Simulation summary

Formula & Symmetry & Functional & Negative of the RPA formation enthalpy per unit volume [kJ/cm³] \\
\hline
Cd$_4$TeSe$_2$S & I$\bar{4}$2m, #121 & derived from r2SCAN+rVV10 and from the RPA on formation and cohesion (on r2SCAN's orbitals) & 3.78 \\